When a (11-20)-oriented surface of cobalt monoselenide (CoSe) (space group P63/mmc) (slab thickness = 3.5 Å) is calculated with SevenNet-l3i5 (machine-learned potential), the surface formation energy is 0.1 J/m^2.
When Ru2Pt (010) (space group Immm) (slab thickness = 9.6 Å) is calculated with BLYP (remark: doubtful: it includes the strain energy of another functional's geometry), the surface formation energy is 2.2 J/m^2.
We ran PBE on a (110)-oriented surface of cadmium(II) selenide (CdSe) (space group Fm-3m) (slab thickness = 9.9 Å) (remark: doubtful: it includes the strain energy of another functional's geometry) and found that its surface formation energy is 0.4 J/m^2.
When the (010) surface of Al5P2As3 (space group Cm) (5.9 Å film) is calculated with PBE (remark: doubtful: it includes the strain energy of another functional's geometry), the surface formation energy is 0.8 J/m^2.